When ordered K₀.₅Na₀.₅BiTi₂O₆ (Amm2, no. 38) is calculated with HSE06, the theoretical minimum direct band gap is 4.14 eV.

We ran r2SCAN+D4 on H6Si2O (P21) and found that its theoretical minimum direct band gap is 5.62 eV.

We ran HSE06 on B2O3 (P41212) and found that its theoretical minimum direct band gap is 7.51 eV and its mass per unit volume is 1.80 g/cm3. When B2O3 (amorphous, vitreous) is measured, the density is 1.844 g/cm³ (298 K).

When beta-BaCu₂S₂ is calculated with HSE06, the theoretical minimum direct band gap is 1.45 eV. When BaCu2S2 (α, Pnma) is measured, the band gap is 2.3 eV.

We ran r2SCAN+U on potassium iron niobium oxide (KFe₄Nb₃O₁₂) (P1, no. 1) and found that its theoretical minimum direct band gap is 1.11 eV.

We ran HSE06 on Tl2LuInSe4 (I-42m) and found that its theoretical minimum direct band gap is 1.35 eV.

When ordered Cs₀.₅Li₀.₅MgBi (P3̄m1, no. 164) is calculated with HSE06, the theoretical minimum direct band gap is 1.16 eV.

When BaMgSiO4 (P63) is calculated with PBE, the theoretical minimum direct band gap is 4.14 eV.